First-principles data

ordered Hf0.5Zr0.5O2 (P21/m, No. 11), F on the O site (site 3 of 4), 12.5% F
functional: LDA
remark: doubtful: the moment doesn't fit the electron count, so bands are partly filled on this k-mesh
net spin magnetic moment per cell: 0.813 μ_B
largest atomic spin magnetic moment: 0.178 μ_B

MoS2, Cl on the S site in a sheet, 7.14% Cl
functional: r2SCAN
net spin magnetic moment per cell: 1 μ_B
largest atomic spin magnetic moment: 0.319 μ_B

willemite-II Si3N4 (I-43d, No. 220), neutral Si vacancy defect, 28-atom cell
functional: PBE
net spin magnetic moment per cell: 4 μ_B

Li2BaSrH6 (P4/mmm, No. 123), O on the H site (site 3 of 3), 8.33% O
functional: r2SCAN
remark: doubtful: the moment doesn't fit the electron count, so bands are partly filled on this k-mesh
net spin magnetic moment per cell: 0.728 μ_B
largest atomic spin magnetic moment: 0.166 μ_B

orthorhombic tridymite (SiO2) (C2221, No. 20), neutral Si vacancy defect, 36-atom cell
functional: vdW-DF-C09
net spin magnetic moment per cell: 2 μ_B
largest atomic spin magnetic moment: 0.792 μ_B

ferroelectric LiNbO3 (R3c, No. 161), Hf on the Nb site, 1 in 8
functional: PBE
net spin magnetic moment per cell: 0.998 μ_B
largest atomic spin magnetic moment: 0.116 μ_B

HfSn2GeO8 (Immm, No. 71), neutral Sn vacancy defect, 24-atom cell
functional: PBEsol
net spin magnetic moment per cell: 4 μ_B
largest atomic spin magnetic moment: 0.730 μ_B

ordered Sn0.5Ge0.5O2 (Pc, No. 7), Al on the Ge site, 1 in 4
functional: PBE+D3(BJ)
net spin magnetic moment per cell: 1 μ_B
largest atomic spin magnetic moment: 0.362 μ_B

SnF4 (I4/mmm, No. 139), In on the Sn site, 1 in 5
functional: PBE+D3(BJ)
net spin magnetic moment per cell: 1 μ_B
largest atomic spin magnetic moment: 0.267 μ_B

CdTe, neutral Cd vacancy defect, 32-atom cell
functional: r2SCAN
remark: doubtful
net spin magnetic moment per cell: 0.236 μ_B
largest atomic spin magnetic moment: 0.023 μ_B

InAl3AsSb3 (R3m, No. 160), Hg on the In site, 1 in 4
functional: PBEsol
remark: doubtful: the moment doesn't fit the electron count, so bands are partly filled on this k-mesh
net spin magnetic moment per cell: 0.614 μ_B
largest atomic spin magnetic moment: 0.065 μ_B

WO3 (Pm-3m), neutral W vacancy, 32-atom cell
functional: LDA
net spin magnetic moment per cell: 6 μ_B
largest atomic spin magnetic moment: 0.781 μ_B

Zn6SSe5 (P1, No. 1), neutral Zn vacancy defect (site 4 of 6), 24-atom cell
functional: LDA
remark: doubtful
net spin magnetic moment per cell: 0.365 μ_B
largest atomic spin magnetic moment: 0.049 μ_B

Hf3TiO8 (I-42m), neutral Hf vacancy (8-fold site), 24-atom cell
functional: PBE
net spin magnetic moment per cell: 4 μ_B
largest atomic spin magnetic moment: 0.606 μ_B

PbGeSi14 (P-42m, No. 111), In on the Si site (site 5 of 5), 1 in 28
functional: PBEsol
remark: doubtful
net spin magnetic moment per cell: 0.003 μ_B
largest atomic spin magnetic moment: 0.000 μ_B

Ga5AlPAs5 (Pm, No. 6), Fe on the Ga site (site 1 of 5), 1 in 10
functional: revPBE
remark: doubtful: the moment doesn't fit the electron count, so bands are partly filled on this k-mesh
net spin magnetic moment per cell: 3.148 μ_B
largest atomic spin magnetic moment: 2.651 μ_B